DFT results

| Compound | Symmetry | Case | Theory | ⁶⁹Ga quadrupole coupling constant [MHz] | Voronoi spin population of the atom [electrons] |
|---|---|---|---|---|---|
| wurtzite gallium nitride | P6$_{3}$mc | P–N defect pair ($\mathrm{P_{N}}$–$\mathrm{N_{i}}$), charge 0, spin 1/2, about Cs symmetry, nucleus: Ga with 3 N at 1.92 to 1.93 Å and 1 P at 2.17 Å, 2.17 Å from the atom with the most spin | DD-PBE0 on HSE06 geometries | 9.83 | -0.001 |
| β-gallium oxide | C2/m | Be–F defect pair ($\mathrm{Be_{Ga}}$–$\mathrm{F_{O}}$), charge +1, spin 1/2, on the Ga site with 4 O at a mean 1.84 Å and the O site with 3 Ga at a mean 1.91 Å, about C1 symmetry, nucleus: Ga with 4 O at 1.81 to 1.93 Å, 1.93 Å from the atom with the most spin | r²SCAN on HSE06 geometries | 27.7 | -0.007 |